Compound, Functional, Shortest bond from adsorbate Ni to surface Al [Å], Shortest bond from adsorbate Ni to surface Ni [Å], Shortest bond from adsorbate Cl to surface Al [Å], Shortest bond from adsorbate H to surface Al [Å], Ni-Cl bond length within the adsorbate [Å], Ni-H bond length within the adsorbate [Å]
adsorbed NiHCl on Al-terminated NiAl(100), rev-vdW-DF2, 2.35, 2.73, 2.28, 1.74, 2.34, 1.65